{"compound": "Bi2Te2Se (0001) on top of BaMoO4 (101)", "method": "r2SCAN+rVV10", "work of separation W_sep [J/m2]": 0.276, "closest atomic contact across the interface [angstrom]": 3.18, "potential step due to the interface dipole [eV]": 0.511}